According to HSE06 on r²SCAN geometries, an In atom (with a share of the trapped electrons; neighbours O at 2.14, 2.15, 2.19 and 2.43 Å; nearest metal Zn at 2.61 Å; 1.64 Å from the defect) at an O vacancy (charge 0; the missing O was bonded to 1 In and 3 Zn; nearest metals Zn at 1.6 Å, In at 1.6 Å, Zn at 2.2 Å, Zn at 2.8 Å and In at 3.3 Å) in amorphous In-Zn oxide (In:Zn = 1:2) (remark: such values missed their lab check, which had only other elements; a learned potential made the glass; it may ionize in a larger cell) has a quadrupole coupling C_Q of ¹¹⁵In of -254 MHz and a field-gradient asymmetry η of 0.55. According to HSE06 on r²SCAN geometries, an In atom (bonded to 6 O; 3.88 Å from the defect) at an O vacancy with one H 2.3 Å away (charge -1; as H on metal; the missing O was bonded to 2 In and 2 Ga; the metals nearest to the vacant site are In at 1.8 Å, Ga at 2.2 Å, In at 2.4 Å, Ga at 2.4 Å and In at 2.8 Å) in In-Ga-Zn oxide (amorphous, 3:2:1 metal atomic ratio) (remark: such values missed their lab check, which had only other elements; a learned potential made the glass; metals trap two of the electrons, and in HSE06 such forms are almost never as stable as charge +1) has a quadrupole coupling C_Q of ¹¹⁵In of 262 MHz. According to HSE06 on r²SCAN geometries, an In atom (with a share of the trapped electrons; neighbours O at 2.11, 2.15, 2.17 and 2.23 Å; nearest metal In at 2.93 Å; 2.76 Å from the defect) at interstitial H (charge -1; as a hydroxyl; nearest metals In at 2.5 Å, In at 2.7 Å, In at 2.8 Å, Ga at 2.8 Å and Ga at 2.9 Å) in In-Ga-Zn oxide (amorphous, 10:1:1 metal atomic ratio) (remark: such values missed their lab check, which had only other elements; a learned potential made the glass; it may ionize in a larger cell; metals trap two of the electrons, and in HSE06 such forms are almost never as stable as charge +1) has a quadrupole coupling C_Q of ¹¹⁵In of -161 MHz and a field-gradient asymmetry η of 0.82. At the LAK on r²SCAN geometries level, an In atom (bonded to 6 O; 2.94 Å from the defect) at two interstitial H from a split H2 (charge 0; as one H on metal and a hydroxyl; the metals nearest to either H are Zn at 1.7 Å, In at 2.1 Å, In at 2.6 Å, In at 2.8 Å and In at 2.9 Å) in non-crystalline In-Zn oxide of metal composition In:Zn = 2:1 (remark: such values missed their lab check, which had only other elements; a learned potential made the glass) shows a quadrupole coupling C_Q of ¹¹⁵In of -315 MHz. According to HSE06 on r²SCAN geometries, an In atom (bonded to 4 O at 2.02 to 2.10 Å) in non-crystalline In-Ga oxide of metal composition In:Ga = 3:1 (defect-free, quenched sample 7) (remark: such values missed their lab check, which had only other elements; a learned potential made the glass) has a quadrupole coupling C_Q of ¹¹⁵In of 171 MHz. According to r2SCAN, an In atom (bonded to 5 O at 2.04 to 2.30 Å) in In-Ga-Zn oxide (amorphous, 2:1:3 metal atomic ratio) (defect-free, quenched sample 7) (remark: such values missed their lab check, which had only other elements; a learned potential made the glass) has a quadrupole coupling C_Q of ¹¹⁵In of 396 MHz and a field-gradient asymmetry η of 0.38. At the LAK on r²SCAN geometries level, an In atom (bonded to 6 O; 3.74 Å from the defect) at an O vacancy with one H 3.6 Å away (charge -1; as H on metal; the missing O was bonded to 3 In; the metals nearest to the vacant site are Ga at 1.7 Å, In at 1.7 Å, In at 2.3 Å, In at 3.1 Å and In at 3.1 Å) in In-Ga-Zn oxide (amorphous, 3:1:1 metal atomic ratio) (remark: such values missed their lab check, which had only other elements; a learned potential made the glass; it may ionize in a larger cell; metals trap two of the electrons, and in HSE06 such forms are almost never as stable as charge +1) shows a quadrupole coupling C_Q of ¹¹⁵In of -213 MHz. At the LAK on r²SCAN geometries level, an In atom (bonded to 5 O; 3.28 Å from the defect) at interstitial H (charge -1; as H on metal; nearest metals In at 1.8 Å, In at 2.2 Å, In at 2.8 Å, In at 3.0 Å and In at 3.3 Å) in amorphous In-Zn oxide (In:Zn = 5:1) (remark: such values missed their lab check, which had only other elements; a learned potential made the glass; the structure isn't a minimum in HSE06; usually not the lowest form at this charge) shows a quadrupole coupling C_Q of ¹¹⁵In of 209 MHz. According to HSE06 on r²SCAN geometries, an In atom (bonded to 5 O at 2.11 to 2.18 Å) in non-crystalline In-Ga oxide of metal composition In:Ga = 1:1 (defect-free, quenched sample 5) (remark: such values missed their lab check, which had only other elements; a learned potential made the glass) has a quadrupole coupling C_Q of ¹¹⁵In of 215 MHz. At the HSE06 on r²SCAN geometries level, an In atom (bonded to 6 O; 3.19 Å from the defect) at an O vacancy holding one H (charge -1; as H on metal; the missing O was bonded to 2 In and 1 Ga; nearest metals Ga at 1.6 Å, In at 1.7 Å, In at 2.4 Å, Zn at 3.3 Å and Zn at 3.7 Å) in In-Ga-Zn oxide (amorphous, 5:1:6 metal atomic ratio) (remark: such values missed their lab check, which had only other elements; a learned potential made the glass; it may ionize in a larger cell; metals trap two of the electrons, and in HSE06 such forms are almost never as stable as charge +1) shows a quadrupole coupling C_Q of ¹¹⁵In of -210 MHz. At the HSE06 on r²SCAN geometries level, an In atom (bonded to 6 O at 2.12 to 2.30 Å) in In-Ga-Zn oxide (amorphous, 2:3:1 metal atomic ratio) (defect-free, quenched sample 6) (remark: such values missed their lab check, which had only other elements; a learned potential made the glass) shows a quadrupole coupling C_Q of ¹¹⁵In of 165 MHz. At the LAK on r²SCAN geometries level, an In atom (bonded to 5 O; 3.64 Å from the defect) at an O vacancy holding one H (charge +1; as H on metal; the missing O was bonded to 4 In; nearest metals In at 2.0 Å, In at 2.1 Å, In at 2.2 Å, In at 2.9 Å and In at 3.5 Å) in amorphous form of In2O3 (remark: such values missed their lab check, which had only other elements; a learned potential made the glass) shows a quadrupole coupling C_Q of ¹¹⁵In of -101 MHz. At the r2SCAN level, an In atom (bonded to 5 O; to 6 O without the defect; 3.92 Å from the defect) at interstitial H (charge -1; as H on metal; nearest metals Ga at 1.6 Å, In at 2.1 Å, In at 2.6 Å, In at 3.2 Å and In at 3.5 Å) in non-crystalline In-Ga oxide of metal composition In:Ga = 2:1 (remark: such values missed their lab check, which had only other elements; a learned potential made the glass; usually not the lowest form at this charge) shows a quadrupole coupling C_Q of ¹¹⁵In of 300 MHz and a field-gradient asymmetry η of 0.77. At the HSE06 on r²SCAN geometries level, an In atom (bonded to 5 O; 2.73 Å from the defect) at interstitial H (charge -1; as a hydroxyl; nearest metals Zn at 2.7 Å, In at 2.7 Å, In at 3.1 Å, Zn at 3.2 Å and Ga at 3.3 Å) in In-Ga-Zn oxide (amorphous, 1:4:1 metal atomic ratio) (remark: such values missed their lab check, which had only other elements; a learned potential made the glass; metals trap two of the electrons, and in HSE06 such forms are almost never as stable as charge +1) shows a quadrupole coupling C_Q of ¹¹⁵In of -129 MHz. According to LAK on r²SCAN geometries, an In atom (bonded to 5 O; 3.99 Å from the defect) at an O vacancy with one H 3.6 Å away (charge -1; as H on metal; the missing O was bonded to 2 In, 1 Ga and 1 Zn; the metals nearest to the vacant site are Zn at 1.8 Å, In at 1.8 Å, Zn at 2.5 Å, In at 2.7 Å and In at 3.5 Å) in amorphous In-Ga-Zn oxide (In:Ga:Zn = 4:1:1) (remark: such values missed their lab check, which had only other elements; a learned potential made the glass; it may ionize in a larger cell; metals trap two of the electrons, and in HSE06 such forms are almost never as stable as charge +1) has a quadrupole coupling C_Q of ¹¹⁵In of -255 MHz. According to r2SCAN, an In atom (bonded to 5 O; to 4 O without the defect; 3.89 Å from the defect) at an O vacancy (charge +2; the missing O was bonded to 2 In, 1 Ga and 1 Zn; nearest metals Ga at 1.6 Å, Zn at 2.1 Å, In at 2.6 Å, In at 2.8 Å and Zn at 3.4 Å) in In-Ga-Zn oxide (amorphous, 2:1:2 metal atomic ratio) (remark: such values missed their lab check, which had only other elements; a learned potential made the glass) has a quadrupole coupling C_Q of ¹¹⁵In of -361 MHz and a field-gradient asymmetry η of 0.83.